DFT results

r2SCAN run on SrCO3 [R3m], -0.75% uniaxial strain along [0001] finished: calculated electronic band gap = 5.09 eV